| Formula | Space group | Functional | Remark | Formation energy per atom [eV per atom] |
|---|---|---|---|---|
| WMo$_2$N$_3$ | No. 12 | DFT (PBEsol) | - | -0.53 |
| PbZnTe2 | I4/mcm | DFT (PBE) | - | 0.05 |
| Cd$_3$SeTe$_2$ | No. 156 | PBEsol+D3 | doubtful: it includes the strain energy of another functional's geometry | -0.38 |
| PbCaRuO$_4$ | No. 107 | vdW-DF-cx | doubtful: it includes the strain energy of another functional's geometry | -1.69 |